formula & space group & functional & remark & formation energy from the elements [eV atom⁻¹] \\
\hline
TiNiSi4 & R-3m & DFT-LDA & doubtful: it includes the strain energy of another functional's geometry & -0.42 \\